First-principles data

α-cristobalite SiO2(101) surface with 4.9 OCH3 groups per nm², surface O atom (bonded to C and Si, and to Al of the adsorbate; 0.9 Å below the adsorbate-free surface's top heavy atom) beside reacted AlMe2Cl (split into CH3AlCl (on O) and C2H6 (with CH3 from the slab, with no bond to the surface)), adsorbed at an areal density of 0.61/nm² by r2SCAN+rVV10 (remark: other products may be lower) → r(O-C) 1.47 Å, r(O-Si) 1.68 Å, surface–adsorbate O–Al bond length 1.98 Å
amorphous HfO2 with 6.7 OH per nm², Al atom (in C4H10AlO; bonded to O and C, and to 2 O of the surface) of the adsorbed product of the step O-H* + AlMe2(OiPr) → O-AlMe(OiPr)* + CH4, coverage 0.84 per nm² by r2SCAN ΔSCF on r2SCAN+rVV10 geometries (remark: not checked against measurements; one small patch, and a learned potential made the glass; the product may have lower forms) → relative Al 2p3/2 binding energy (zero at Al bonded to O and 2 C in gas-phase Me2AlOiPr) -1.48 eV, initial-state part of the Al 2p3/2 shift (relative to Al bonded to O and 2 C in gaseous AlMe2(OiPr)) -0.39 eV, ΔBE_fs(Al 2p3/2) relative to Al bonded to O and 2 C in gas-phase AlMe2(OiPr) -1.09 eV